α-cristobalite SiO2(101) with 4.9 single silanols per nm², P atom (in C4H12N2P; bonded to 2 N, and to O of the surface) of the adsorbed product of the step O-H* + P(NMe2)3 → O-P(NMe2)2* + HNMe2, coverage 0.61 per nm²; PBEsol ΔSCF on r2SCAN+rVV10 geometries (remark: not checked against measurements; the product may have lower forms); core-level P 2p3/2 binding-energy shift (relative to P bonded to 3 N in gaseous P(NMe2)3) 1.35 eV